DFT results

lanthanum manganese ruthenium carbide LaMnRuC2 in I-4m2, #119, neutral Ru-site vacancy, periodic cell with 25 atoms by r²SCAN → average nearest-neighbor outward relaxation at the defect site 0.098 Å, maximum change in position of a host atom 0.198 Å
Sn2S3Te in P3m1, Sb substituting for Te, 1 in 4 by TM → average DOS within approximately ±0.4 eV of the Fermi level 0.253 states/eV per atom